DFT results

BaSrNb2O6 in P4/mmm
functional: LDA
volume: 13.0 Å^3/atom